Computed values

tetragonal Pt6AuSn (space group P4/mmm), neutral B at an interstitial site, 32-atom cell, chemical potentials of the pure elements | HSE06 (remark: doubtful: it includes the strain energy of another functional's geometry) | ΔEf -1.17 eV
In3Ga5Se6S2 (space group P3m1), neutral Ga vacancy (site 5 of 5), 48-atom cell, from the pure elements | optB88-vdW (remark: doubtful: it includes the strain energy of another functional's geometry) | ΔEf 2.56 eV